DFT results

InGaZnO$_{4}$ (P2/m), Ga vacancy defect, Ga and Zn ordered in rows, charge -3, atom: O with 1 Ga at 1.80 Å and 2 Zn at 1.89 to 1.99 Å, 2.2 Å from the defect | r2SCAN ΔSCF (remark: such values missed their lab check) | core-level O 1s binding-energy shift (relative to the same site in the perfect crystal): -2.08 eV | core-level O 1s binding-energy shift (relative to the mean over O's sites in the perfect crystal): -1.82 eV | initial-state part of the O 1s shift (relative to the same site in the perfect crystal): -2.12 eV | final-state (screening) part of the O 1s shift (relative to the same site in the perfect crystal): 0.04 eV
Al (Fm-3m), Al migration by the vacancy mechanism, path: a nearest-neighbour hop | PBEsol (remark: this method missed its lab check) | migration volume (positive if pressure raises the barrier): 3.3 Å³ | slope of the migration barrier with tensile biaxial strain in the (111) plane (minimum over orientations): -22 meV/% | slope of the migration barrier with tensile biaxial strain in the (111) plane (maximum over orientations): -15 meV/% | slope of the migration barrier with tensile strain under uniaxial stress along [100] (minimum over orientations): -44 meV/% | slope of the migration barrier with tensile strain under uniaxial stress along [100] (maximum over orientations): 15 meV/%
the gas-phase reaction Mo(PF3)6 → Mo(PF3)5 + PF3 | r2SCAN+rVV10//PBE0-D3(BJ) (remark: the same calculation in ωB97M-V missed its lab check) | reaction enthalpy at 298 K: 185.6 kJ/mol
β-Si$_{3}$N$_{4}$, C–Al defect pair (C$_\text{N}$–Al$_\text{Si}$), charge +1, spin 1/2, on the N site with 3 Si at a mean 1.73 Å, about C1 symmetry, nucleus: Si with 3 N at 1.71 to 1.73 Å and 1 C at 1.93 Å, 1.93 Å from the atom with the most spin, the lower in isotropic coupling's size of 2 such | PBEsol on HSE06 geometries | net spin on the atom (in its Voronoi cell): 0.008 electrons
slab model of the orthorhombic Pca21 Hf$_{0.5}$Zr$_{0.5}$O$_{2}$ (101) surface (free-standing, 8 cation layers), 4 H$_{2}$O adsorbed per side and 1 H⁺ moved to the negative side from the positive side for every 37 Å², alternately stacked Hf and Zr planes, polar direction parallel to c | PBEsol on r2SCAN+rVV10 geometries (remark: not checked against measurements; some molecules are loosely bound and turn easily; sensitive to the arrangement of H) | vacuum level at the polarization's positive face minus that at its negative face: 1.25 eV
Cu$_{2}$O(100) slab with 5.6 bridge-bonded OH per nm² (native Cu oxide model), reaction HfCl4 → HfCl3* + Cl* at a full inhibitor layer of (dimethylamino)trimethylsilane (bound by SiMe3(NMe2) + H* → SiC3H9* + C2H7N; 2.8 per nm²), simulation cell cross-section 1.43 nm² | optB88-vdW//r2SCAN+rVV10 (remark: not checked against measurements) | transition-state energy (relative to the separated reactants): 0.82 eV | activation barrier (from the adsorbed state): 1.31 eV | shift of the transition-state energy by the inhibitor (inhibited less uninhibited surface, each at its best site): 1.80 eV
Si-N cleavage reaction in the SiN_x wet etch by aqueous H$_{3}$PO$_{4}$ (model cluster Si(NH$_{2}$)$_{3}$-NHSi(NH$_{2}$)$_{3}$), 3 additional explicit water molecules, 1 M etchant, associative mechanism | ωB97M-V/SMD//B3LYP-D4 (remark: this method missed its lab check) | electronic energy of the product complex relative to the separated reactants: -203.8 kJ/mol
CH$_{3}$CHF⁺ formation from gaseous C$_{2}$H$_{5}$F⁺ by neutral loss of H, parent molecule: fluoroethane | ωB97M-V//ωB97X-D3(BJ) (remark: not checked against measurements) | dissociation energy at 0 K: 0.61 eV